Ga$_2$Zn$_2$Ca$_2$Sr (space group R$\bar{3}$m, no. 166), neutral Zn-on-Ga antisite, 28-atom host supercell by vdW-DF3-opt2 → electronic DOS in a window of about ±0.4 eV centered on the Fermi energy 0.495 states/eV per atom
ZrTa2AlC2 (space group P63/mmc), neutral Zr vacancy, 48-atom cell by r2SCAN meta-GGA (remark: doubtful: the average over energy may be far from the value at the Fermi level itself, and can even change the other way) → electronic DOS in a window of about ±0.4 eV centered on the Fermi energy 0.264 states/eV per atom
fluorite-type PtSn2 (space group Fm-3m) by AM05 → electronic DOS in a window of about ±0.4 eV centered on the Fermi energy 0.355 states/eV per atom
Zn$_{15}$Rh (space group P312, no. 149), neutral H interstitial, 48-atom host supercell by EV93 → electronic DOS in a window of about ±0.4 eV centered on the Fermi energy 0.218 states/eV per atom
PdSr$_2$ (space group I4/mmm, no. 139), Pt substitutional on Pd, on 1 of 9 sublattice sites by r2SCAN meta-GGA → electronic DOS in a window of about ±0.4 eV centered on the Fermi energy 0.586 states/eV per atom
HgAgF$_6$ (space group P$\bar{1}$, no. 2), neutral F vacancy (site 2 of 3), 32-atom host supercell by DFT-LDA (remark: doubtful: the average over energy may be far from the value at the Fermi level itself, and can even change the other way) → electronic DOS in a window of about ±0.4 eV centered on the Fermi energy 0.311 states/eV per atom
GaCr$_4$W (space group F$\bar{4}$3m, no. 216), Mo substitutional on Cr, on 1 of 16 sublattice sites by MVS → electronic DOS in a window of about ±0.4 eV centered on the Fermi energy 0.685 states/eV per atom
In8P3Sb5 (space group P4mm), Si substituting for P (site 1 of 3), 1 in 6 by r²SCAN+SOC → electronic DOS in a window of about ±0.4 eV centered on the Fermi energy 0.376 states/eV per atom
C15 Ir$_2$La by PBEsol+SOC → electronic DOS in a window of about ±0.4 eV centered on the Fermi energy 0.788 states/eV per atom
TiNi2Al (space group Fm-3m) by DFT-LDA → electronic DOS in a window of about ±0.4 eV centered on the Fermi energy 0.772 states/eV per atom
MgLaZnIn2 (space group I-4m2), neutral Zn vacancy, 25-atom cell by r2SCAN meta-GGA → electronic DOS in a window of about ±0.4 eV centered on the Fermi energy 0.417 states/eV per atom
Ni$_4$Pt (space group I4/m, no. 87) by DFT (PBEsol) → electronic DOS in a window of about ±0.4 eV centered on the Fermi energy 1.489 states/eV per atom, spin polarisation in the vicinity of the Fermi level -53.68 %, largest atomic spin magnetic moment 0.654 μ_B
Zr2VS4Te2 (space group Cm), neutral V-on-Zr antisite (4-fold site), 27-atom cell by r²SCAN+D3(BJ) → electronic DOS in a window of about ±0.4 eV centered on the Fermi energy 0.382 states/eV per atom, spin polarisation in the vicinity of the Fermi level 59.46 %, total magnetization of the cell 5.384 μ_B, largest atomic spin magnetic moment 1.511 μ_B
MnAsSe (space group P2$_1$/c, no. 14) by DFT-LDA → electronic DOS in a window of about ±0.4 eV centered on the Fermi energy 0.693 states/eV per atom, spin polarisation in the vicinity of the Fermi level -47.08 %, largest atomic spin magnetic moment 1.021 μ_B
AlMo$_2$Ti$_2$C$_3$ (space group P3m1, no. 156) by r²SCAN-L → electronic DOS in a window of about ±0.4 eV centered on the Fermi energy 0.421 states/eV per atom
Nb$_2$B$_3$ (space group C2/c, no. 15), Ga substitutional on B (site 1 of 3), on 1 of 30 sublattice sites by rev-vdW-DF2 → electronic DOS in a window of about ±0.4 eV centered on the Fermi energy 0.294 states/eV per atom
Al$_2$Ga$_2$N$_3$P (space group R3m, no. 160) by r²SCAN+SOC → electronic DOS in a window of about ±0.4 eV centered on the Fermi energy 0.078 states/eV per atom
Os$_7$Yb$_4$Ge$_6$ (space group Im$\bar{3}$m, no. 229) by HSE06 hybrid DFT → electronic DOS in a window of about ±0.4 eV centered on the Fermi energy 0.587 states/eV per atom
Cu$_4$Pt$_7$ (space group P$\bar{1}$, no. 2) by r2SCAN meta-GGA → electronic DOS in a window of about ±0.4 eV centered on the Fermi energy 0.831 states/eV per atom
InLa$_2$MgN (space group P4/mmm, no. 123), Cd substitutional on Mg, on 1 of 6 sublattice sites by HSE06 hybrid DFT → electronic DOS in a window of about ±0.4 eV centered on the Fermi energy 0.264 states/eV per atom
Ti3V2C5 (space group C2/m) by HSE06 hybrid DFT → electronic DOS in a window of about ±0.4 eV centered on the Fermi energy 0.260 states/eV per atom
SrZn3Ga (space group I4mm) by WC → electronic DOS in a window of about ±0.4 eV centered on the Fermi energy 0.427 states/eV per atom
Ni$_3$Ge$_2$ (space group P2/c, no. 13) by optB88-vdW → electronic DOS in a window of about ±0.4 eV centered on the Fermi energy 0.495 states/eV per atom
SrAu2Ga2 (space group Cmme) by GAM → electronic DOS in a window of about ±0.4 eV centered on the Fermi energy 0.454 states/eV per atom